Calculated properties

## amorphous InGaZnO4, H atom (of a hydroxyl; nearest O at 0.991 and 1.83 Å; its O has In at 2.15 Å (which has 6 O), In at 2.25 Å (6 O), In at 2.51 Å (6 O)) at interstitial H (charge +1; as a hydroxyl; nearest metals In at 2.5 Å, In at 2.7 Å, Ga at 2.7 Å, Ga at 2.9 Å and In at 3.1 Å)
r²SCAN results
remark: such values missed their lab check, which had only other elements; a learned potential made the glass
²H QCC (C_Q): 0.220 MHz
electric-field-gradient (EFG) asymmetry η: 0.06

## a-SiO2 terminated by OH at an areal density of 4.1 nm⁻², band of the symmetric Si-Cl stretch of Cl bonded to Si (one mode per cell) at the reacting site after the step O-H* + Si2Cl6 → O-Si(SiCl3)Cl2* + HCl (SiCl3 = trichlorosilyl), 1.5 nm² cell
PBEsol results
remark: not checked against measurements; one small patch, and a learned potential made the glass; the product may have lower forms; less sure, as it couples to atoms that were held
infrared intensity per cell for polarization perpendicular to the surface: 15 km/mol

## Au substituting for Si at the Σ13 (510)[001] symmetric tilt grain boundary in diamond-cubic Si, substituting for Si 1.7 Å from the boundary plane, charge 0, one solute atom per 1.51 nm²
r²SCAN results
remark: not checked against measurements
energy change on moving the solute from a substitutional site in bulk Si to the segregation site: -0.70 eV

## tungstenite (tungsten disulfide) in P6_3/mmc, Ba replacing W
r2SCAN+rVV10 results
remark: the spin is unsure
unpaired electron count at charge +1: 1
unpaired electron count at charge -1: 1
μ_Ba in the PAW sphere at defect charge state q = +1: 0.01 Bohr magnetons
μ_Ba in the PAW sphere at defect charge state q = -1: 0.02 Bohr magnetons

## Mo/N-terminated β-Mo2N(001) with adsorbed Mo(NH2)F
optB88-vdW//rev-vdW-DF2 results
remark: the same calculation in rev-vdW-DF2 missed its lab check
ΔEf [Mo(s), HF(g), NH3(g), H2(g) reference]: -1.93 eV

## zinc-blende GaAs in F-43m, Au on Ga's site, charge -2, no free-carrier scattering, 1e20 defects/cm³
r2SCAN + T-matrix and Boltzmann transport results
remark: this method missed its lab check on dopants that give free carriers; the defect's scattering is probably a little low
300 K lattice thermal conductivity with phonon MFPs boundary-limited to 20 nm: 5.42 W/(m K)
300 K lattice thermal conductivity with phonon MFPs boundary-limited to 100 nm: 10.2 W/(m K)
300 K lattice thermal conductivity with phonon MFPs boundary-limited to 1000 nm: 15.7 W/(m K)

## Rh(111) with its terrace covered by 9.1 F per nm², etch step *RhF3 + *F → RhF4(g) (the Rh is an adatom, and takes F from the terrace), 0.99 nm² cell
rev-vdW-DF2//r2SCAN+rVV10 results
remark: not checked against measurements; its electronic state is in doubt; r2SCAN+rVV10's magnetism here may be an artefact
reaction energy excluding product desorption: -0.65 eV
reaction energy to the adsorbed product in its most stable configuration found: -0.66 eV

## aqueous Si–N bond cleavage in Si(NH2)(OH)2-NHSiH3 (Si3N4 cluster model) by H2O with the assistance of H3PO4, 3 further explicit waters, etchant at 1 mol/L, associative path
r2SCAN-D4/SMD//B3LYP-D4 results
remark: this method missed its lab check; the change with temperature is unreliable; probably overstates the barrier, as another protonated group would leave first; ωB97M-V's Si-N barriers are far below those from measured etch rates
decadic logarithm of the Eyring–Polanyi rate per bond in s⁻¹ at 80 °C with etchant at 1 mol dm⁻³: 6.4
decadic logarithm of the Eyring–Polanyi rate per bond in s⁻¹ at 160 °C with etchant at 1 mol dm⁻³: 7.7